When Br1 Se1 Ta1 [No. 12] (scheme: MBD-FI, parts: layers) is calculated with HSE06+MBD-FI, the E_exf (HSE06+MBD-FI) is 14.9 meV/Å^2. We ran HSE06+MBD-FI (on r2SCAN+rVV10's structures) on Na1 P1 Sn1 [No. 186] (scheme: MBD-FI, parts: layers) (remark: unreliable with an alkali metal) and found that its E_exf (HSE06+MBD-FI) is 77.7 meV/Å^2. We ran HSE06+MBD-FI (on r2SCAN+D4's structures) on Mo1 Te2 [No. 11] (scheme: MBD-FI, parts: layers) and found that its E_exf (HSE06+MBD-FI) is 20.6 meV/Å^2. When F2 I2 Pd1 Pt2 Rh1 Se4 [No. 1] (scheme: MBD-FI, parts: layers) is calculated with HSE06+MBD-FI, the E_exf (HSE06+MBD-FI) is 10.6 meV/Å^2. When Mn7(As3O6)2(OH)8 [R-3] (scheme: MBD-FI, parts: layers) is calculated with HSE06+MBD-FI (on r2SCAN+U+rVV10's structures), the E_exf (HSE06+MBD-FI) is 7.3 meV/Å^2. When chalcostibite CuSbS2 [No. 62] (scheme: MBD-FI, parts: layers) is calculated with HSE06+MBD-FI (on r2SCAN+D4's structures), the E_exf (HSE06+MBD-FI) is 48.7 meV/Å^2. When H4 Mn1 O8 P2 [No. 15] (scheme: MBD-FI, parts: layers) is calculated with HSE06+MBD-FI (on r2SCAN+U+rVV10's structures), the E_exf (HSE06+MBD-FI) is 13.5 meV/Å^2. When 3R-NbS2 (scheme: MBD-FI, parts: layers) is calculated with HSE06+MBD-FI, the E_exf (HSE06+MBD-FI) is 23.4 meV/Å^2. When F6 Nb3 S6 Si2 [No. 8] (scheme: MBD-FI, parts: layers) is calculated with HSE06+MBD-FI, the E_exf (HSE06+MBD-FI) is 6.9 meV/Å^2. When stibnite-type BiSbSe3 (scheme: MBD-FI, parts: layers) is calculated with HSE06+MBD-FI (on r2SCAN+D4's structures), the E_exf (HSE06+MBD-FI) is 16.2 meV/Å^2. We ran HSE06+MBD-FI (on r2SCAN+rVV10's structures) on As2 Te3 [No. 163] (scheme: MBD-FI, parts: layers) and found that its E_exf (HSE06+MBD-FI) is 13.1 meV/Å^2. When 2H-WSe2 [No. 194] (scheme: MBD-FI, parts: layers) is calculated with HSE06+MBD-FI (on r2SCAN+rVV10's structures), the E_exf (HSE06+MBD-FI) is 21.4 meV/Å^2. We ran HSE06+MBD-FI (on r2SCAN+rVV10's structures) on Be1 H1 N2 O1 Re1 [No. 6] (scheme: MBD-FI, parts: layers) and found that its E_exf (HSE06+MBD-FI) is 89.5 meV/Å^2. We ran HSE06+MBD-FI (on r2SCAN+rVV10's structures) on CdF2·2H2O [No. 119] (scheme: MBD-FI, parts: layers) and found that its E_exf (HSE06+MBD-FI) is 94.2 meV/Å^2. We ran HSE06+MBD-FI (on r2SCAN+rVV10's structures) on Nb1 Se2 Tl2 [No. 160] (scheme: MBD-FI, parts: layers) and found that its E_exf (HSE06+MBD-FI) is 23.8 meV/Å^2. We ran HSE06+MBD-FI (on r2SCAN+rVV10's structures, with its gain from restacking) on Al3 Co2 Te8 [No. 164] (scheme: MBD-FI, parts: layers) and found that its E_exf (HSE06+MBD-FI) is 17.2 meV/Å^2.